Computed values

Q: What does DFT (PBEsol) give for Mo6S7Br (space group R-3) (far pair)?
A: The interaction energy of the pair (negative for attraction) is -0.059 eV.

Q: What does r2SCAN+SOC give for Y$_{2}$Nb$_{16}$C$_{9}$ (space group C2/m, monoclinic) (close pair) (remark: doubtful: it includes the strain energy of another functional's geometry)?
A: The interaction energy of the pair (negative for attraction) is -0.127 eV.

Task: estimate the HSE06 hybrid DFT result for Ti7BiGa4N4 (space group Cm) (close pair) (remark: doubtful: it includes the strain energy of another functional's geometry).
Answer: interaction energy of the pair (negative for attraction) -3.560 eV

Q: What does DFT (PBEsol) give for Hg2Zn6SeS7 (space group Pm) (far pair)?
A: The interaction energy of the pair (negative for attraction) is -0.013 eV.

Task: estimate the DFT (PBEsol) result for In$_{2}$Ga$_{5}$GeP$_{2}$As$_{6}$ (space group P1, triclinic) (close pair) (remark: doubtful: the reference from which the result counts may be unsound).
Answer: interaction energy of the pair (negative for attraction) -0.043 eV

Q: What does HISS give for Hf9Zr3N5F (space group Cm) (middle pair) (remark: doubtful: it includes the strain energy of another functional's geometry)?
A: The interaction energy of the pair (negative for attraction) is -0.024 eV.

Task: estimate the PET-OMAD-S (machine-learned potential) result for Cu$_{5}$SbAs$_{2}$Se$_{8}$ (space group P1, triclinic) (middle pair).
Answer: interaction energy of the pair (negative for attraction) -0.831 eV

Task: estimate the optB88-vdW result for Hg$_{2}$Sb$_{12}$Se$_{7}$Te$_{14}$ (space group P1, triclinic) (close pair) (remark: doubtful: it includes the strain energy of another functional's geometry).
Answer: interaction energy of the pair (negative for attraction) 0.025 eV

Task: estimate the DFT (PBEsol) result for Cs$_{7}$KCd$_{4}$Pb$_{4}$ (space group Cm, monoclinic) (middle pair).
Answer: interaction energy of the pair (negative for attraction) -0.007 eV

Task: estimate the optPBE-vdW result for In7NiSe8 (space group Cm) (far pair) (remark: doubtful: it includes the strain energy of another functional's geometry).
Answer: interaction energy of the pair (negative for attraction) -0.104 eV

Q: What does r2SCAN meta-GGA give for Lu$_{2}$V$_{2}$SeO$_{7}$ (space group P1, triclinic) (far pair) (remark: doubtful)?
A: The interaction energy of the pair (negative for attraction) is -0.653 eV.

Task: estimate the GFN1-xTB (tight binding) result for Ti$_{5}$MoSe$_{8}$ (space group P1, triclinic) (far pair) (remark: doubtful: it includes the strain energy of another functional's geometry).
Answer: interaction energy of the pair (negative for attraction) 0.077 eV

Q: What does PET-MAD-S 1.6 (machine-learned potential) give for La6In2Au10Ag3Ga9 (space group C2) (middle pair) (remark: doubtful)?
A: The interaction energy of the pair (negative for attraction) is 0.078 eV.

Task: estimate the DFT (PBEsol) result for Ba$_{3}$Ti$_{3}$PO$_{8}$ (space group Cm, monoclinic) (close pair) (remark: doubtful).
Answer: interaction energy of the pair (negative for attraction) -3.537 eV

Task: estimate the r2SCAN meta-GGA result for Ga19Sn2P15Sb6 (space group Cm) (far pair) (remark: doubtful).
Answer: interaction energy of the pair (negative for attraction) 0.103 eV

Task: estimate the DFT (PBEsol) result for In$_{5}$Al$_{2}$SiSb$_{6}$ (space group P1, triclinic) (middle pair) (remark: doubtful: the reference from which the result counts may be unsound).
Answer: interaction energy of the pair (negative for attraction) 0.162 eV

Task: estimate the HSE03 result for Zr$_{6}$Si$_{2}$O$_{15}$F (space group P1, triclinic) (close pair) (remark: doubtful: it includes the strain energy of another functional's geometry).
Answer: interaction energy of the pair (negative for attraction) 0.003 eV

Task: estimate the PET-OMAD-S (machine-learned potential) result for LaY$_{5}$Ta$_{2}$O$_{14}$ (space group C2/m, monoclinic) (far pair).
Answer: interaction energy of the pair (negative for attraction) -0.062 eV

Task: estimate the GFN1-xTB (tight binding) result for Pb$_{6}$SnPTe$_{6}$ (space group P1, triclinic) (close pair) (remark: doubtful).
Answer: interaction energy of the pair (negative for attraction) 0.810 eV

Q: What does HSE06 hybrid DFT give for Ti7WSn2C4P2 (space group P3m1) (middle pair) (remark: doubtful: it includes the strain energy of another functional's geometry)?
A: The interaction energy of the pair (negative for attraction) is 0.026 eV.

Q: What does HSE06 hybrid DFT give for Gd$_{2}$Nb$_{2}$PO$_{7}$ (space group P1, triclinic) (middle pair) (remark: doubtful: it includes the strain energy of another functional's geometry)?
A: The interaction energy of the pair (negative for attraction) is -3.854 eV.

Q: What does GAM give for Bi$_{8}$Se$_{5}$Cl (space group R3m, rhombohedral) (middle pair) (remark: doubtful: it includes the strain energy of another functional's geometry)?
A: The interaction energy of the pair (negative for attraction) is 0.409 eV.

Q: What does MS0 give for YIn$_{7}$P$_{8}$ (space group Fmmm, orthorhombic) (close pair) (remark: doubtful: it includes the strain energy of another functional's geometry)?
A: The interaction energy of the pair (negative for attraction) is -0.055 eV.

Q: What does HSE06 hybrid DFT give for PdSi7O16 (space group P1) (far pair) (remark: doubtful: the cells may differ in a second way, such as a distortion that only some of them made, so their differences needn't come from the stated change)?
A: The interaction energy of the pair (negative for attraction) is -0.220 eV.